Task: estimate the harmonic transition-state theory on r²SCAN+rVV10//rev-vdW-DF2 result for the reaction CH4* → CH3* + H* on Mo(321) precovered with 5.4 C per nm² (1.11 nm² cell) (remark: the same calculation in rev-vdW-DF2 missed its lab check on clean surfaces' barriers; the surface itself rearranges; the layer rearranges into a lower form than its reference; the layer has a lower arrangement that the search missed; counts from the reactant's rearranged layer).
Answer: log10 of the forward rate coefficient in s⁻¹ at 200 °C 9.6, log10 of the forward rate coefficient in s⁻¹ at 300 °C 10.1, log10 of the forward rate coefficient in s⁻¹ at 400 °C 10.5 and 300 °C reverse rate constant per site at unit coverages, log10(k/s⁻¹) -2.7

Q: What does harmonic transition-state theory on r²SCAN+rVV10//rev-vdW-DF2 give for the bond-breaking step RuO₄* → RuO₃* + oxygen adatom on ruthenium (0001) with a preadsorbed NH density of 7.9 nm⁻² (periodic surface cell of 1.02 square nanometres) (remark: the same calculation in rev-vdW-DF2 missed its lab check on clean surfaces' barriers; the layer rearranges into a higher form than its reference, and a lower one may exist; an adsorbed state may be short-lived; may be too fast, as any rise to the separated fragments isn't counted)?
A: The log10 of the forward rate coefficient in s⁻¹ at 200 °C is 12.0, the log10 of the forward rate coefficient in s⁻¹ at 300 °C is 12.2 and the log10 of the forward rate coefficient in s⁻¹ at 400 °C is 12.4.

Task: estimate the harmonic transition-state theory on optB88-vdW//rev-vdW-DF2 result for the reaction RhO(Me-amd)* → RhO* + Me-amd* on Rh(111) (Me-amd: N,N'-dimethylacetamidinate) (remark: the same calculation in rev-vdW-DF2 missed its lab check on barriers).
Answer: log10 of the forward rate coefficient in s⁻¹ at 200 °C 7.3, log10 of the forward rate coefficient in s⁻¹ at 300 °C 8.5, log10 of the forward rate coefficient in s⁻¹ at 400 °C 9.3 and 300 °C reverse rate constant per site at unit coverages, log10(k/s⁻¹) 11.3

Q: What does harmonic transition-state theory on r²SCAN+rVV10//rev-vdW-DF2 give for the reaction Ir(EtCp)(cod)* → Ir(cod)* + (EtCp)* on Ir(111) precovered with 5.6 NH per nm² (1.61 nm² cell, cod: 1,5-cyclooctadiene) (remark: the same calculation in rev-vdW-DF2 missed its lab check on clean surfaces' barriers; the layer has a lower arrangement that the search missed; the layer rearranges into a higher form than its reference, and a lower one may exist; the search may have missed a lower arrangement of the layer; the path may rise further; only an estimate, as no saddle converged; may be too fast, as any rise to the separated fragments isn't counted)?
A: The log10 of the forward rate coefficient in s⁻¹ at 200 °C is -8.7, the log10 of the forward rate coefficient in s⁻¹ at 300 °C is -5.0, the log10 of the forward rate coefficient in s⁻¹ at 400 °C is -2.4 and the log10 γ (reaction probability per gas-phase collision with the surface, no blocking by the layer, 300 °C) is -11.5.